First-principles data

- Chevrel-phase Mo<sub>6</sub>NaSe<sub>8</sub>, P<sub>Se</sub> center (next to 4 Mo), on 1 of 16 sublattice sites: HSE06 DOS near E<sub>F</sub> (about ±0.4 eV) 0.298 states/eV per atom
- MoTaN [P4/nmm, tetragonal], vanadium incorporated on the tantalum sublattice, on 1 of 8 sublattice sites: LDA DOS near E<sub>F</sub> (about ±0.4 eV) 0.323 states/eV per atom